DFT results

At the HISS level, a Zn vacancy near the interface of amorphous Al2O3 on ZnO(11-20) (2.3 Å from interface 1 on the ZnO side) (remark: one site in one model; shallow levels aren't counted; the defect moves or rebonds away from this site) shows a thermodynamically stable charge state for EF at the ZnO valence band maximum of 2 e and a stable charge q at the ZnO conduction-band edge Fermi level position of -2 e.